Computed values

BiSbBr6, free-standing 2D crystal / r2SCAN / valence band maximum below the vacuum level 6.94 eV